Calculated properties

- triclinic Ba2MoO5 (space group P1): r²SCAN B0 43 GPa